At the r²SCAN level, BeZn2SeTe2 in P63mc shows a hole mass (harmonic mean over directions) of 0.313 m_e. According to MS0, Ta4ON in I-4m2 has a volume of 13.0 Å³ per atom. According to HSE06, Ru2Ge3 in P-4c2 (at 12 GPa) has a calculated band gap of 0.71 eV. In experiments on Ru2Ge3 (tetragonal (high-temperature), P-4c2) at ambient pressure, the band gap is 0.34 eV (high-temperature phase, from resistivity, resistivity vs temperature). At the r2SCAN+D3(BJ) level, ScSb2Se2S2Br in C2/m (uniaxial strain ε = +1% along [010]) shows a volume of 25.0 Å³ per atom.